Simulation summary

crystal	symmetry	functional	result
AgCd2GaSe4 (silver cadmium gallium selenide)	I-42m, no. 121	PET-OMat-S+D3(BJ) (machine-learned potential)	C44 20.77 GPa; polycrystalline Poisson's ratio ν (Hill average) 0.370; vL (polycrystal) 3.599 km s⁻¹; polycrystalline transverse sound velocity 1.637 km s⁻¹; Debye temperature from elastic wave velocities 183.9 K
Cd4SSe2Te	Amm2	BEEF-vdW	bulk modulus B0 40 GPa